DFT results

The As$_{\mathrm{S}}$ defect in PtSnSSe$_{3}$ in P3m1, #156 (sublattice concentration 1/4) was studied in rSCAN (remark: doubtful: it includes the strain energy of another functional's geometry), where its energy of substitution equals 1.30 eV.
Within GGA-PBE, the Fe$_{\mathrm{Mn}}$ defect in CaMnAsBi in I$\bar{4}$m2, #119 ((001) biaxial strain ε$_{∥}$ = +3% (ordered-cell indexing), 1 of 10 sublattice sites) is found to have an energy of substitution of 0.67 eV.
Within r²SCAN+rVV10, the Se$_{\mathrm{S}}$ defect (site 4 of 4) in 6R-TaS$_{2}$ in R3m, #160 (sublattice concentration 1/16) is found to have an energy of substitution of 0.46 eV.
Within r²SCAN+rVV10, the F$_{\mathrm{S}}$ defect in 2H-WS$_{2}$ in P6$_{3}$/mmc, #194 (doped at 1 in 16, biaxially strained by +2.4% in the (0001) plane) (remark: doubtful: it includes the strain energy of another functional's geometry) is found to have an energy of substitution of 0.35 eV.
The Hf$_{\mathrm{Ti}}$ defect (site 2 of 3) in ordered TiPtGe$_{0.75}$Si$_{0.25}$ in Amm2, #38 (sublattice concentration 1/8) was studied in PW91 (remark: doubtful: it includes the strain energy of another functional's geometry), where its energy of substitution equals -0.19 eV.
Within rev-vdW-DF2, Sb substituting for Te (site 2 of 4) in SnGe4STe4 in Cm (1 in 12) is found to have an energy of substitution of 0.73 eV.
Pb substituting for In in CuInSe2 in P-4m2 (1 in 8) was studied in r²SCAN, where its energy of substitution equals 1.20 eV.
The F$_{\mathrm{O}}$ defect (site 3 of 4) in ordered Mg$_{0.75}$Zn$_{0.25}$O in Pmm2, #25 (sublattice concentration 1/16) was studied in GGA-PBEsol, where its energy of substitution equals 0.83 eV.
Within GGA-PBE, the In$_{\mathrm{Sn}}$ defect in SnGe$_{5}$ in P3m1, #156 (sublattice concentration 1/4) is found to have an energy of substitution of 0.25 eV.
Within r²SCAN, the Sn$_{\mathrm{Al}}$ defect in AlCuRu in F$\bar{4}$3m, #216 (sublattice concentration 1/8) is found to have an energy of substitution of 0.62 eV.
The W$_{\mathrm{Hf}}$ defect in HfTi$_{2}$CN$_{2}$ in P3m1, #156 (sublattice concentration 1/4) was studied in GGA-PBEsol, where its energy of substitution equals 2.45 eV.
The As$_{\mathrm{Se}}$ defect in WSSe in P$\bar{3}$m1, #164 (sublattice concentration 1/8) was studied in MS2 (remark: doubtful: it includes the strain energy of another functional's geometry), where its energy of substitution equals 1.58 eV.